DFT results

crystal; space group; case; method; remark; result; observed
hexagonal SiC (silicon carbide); P-6m2, No. 187; -; r2SCAN meta-GGA; doubtful: it includes the strain energy of another functional's geometry; heat of formation 1.12 eV/atom; SiC (β, cubic, F-43m): formation enthalpy -65 kJ/mol (298 K)
tetragonal Sc4InN5; I4/mmm, No. 139; -; DFT (PBE); -; heat of formation -1.44 eV/atom; -
ceria (CeO2); Fm-3m; -1% biaxial strain in the (111) plane; MS2; doubtful; harmonic average of the effective mass of holes over crystal directions 1.354 m₀; -
KNbO3; Pm-3m; on the lattice of AgNbO3; revPBE; -; calculated lowest direct band-gap energy E_dir 2.210 eV; -
trigonal SbAlPAs; P3m1, No. 156; -; DFT (PBEsol); -; density of states within about 0.4 eV of the Fermi energy 0.311 states/eV per atom; -
orthorhombic RuVO4; Cmmm, No. 65; -; DFT (PBE); -; "density ρ 5.835 g/cm3; average distance from each atom to its closest neighbor 1.923 angstrom; a-axis lattice constant 6.574 angstrom; b-axis length 6.668 angstrom; length of lattice vector c 2.804 angstrom; average nearest-neighbor distance at the 6-coordinate Ru site 1.995 angstrom"; -
monoclinic Ta2NbCN2; Pm, No. 6; +1.5% axial strain in the [010] direction; r2SCAN meta-GGA; -; "density of states within about 0.2 eV of the Fermi energy 0.212 states/eV per atom; strain energy 5.035 meV per atom; uniaxial tensile stress (negative in compression) 8.992 GPa"; -
rhombohedral Rb2SeCl3I3; R3m, No. 160; -; HSE06 hybrid DFT; -; calculated lowest direct band-gap energy E_dir 2.313 eV; -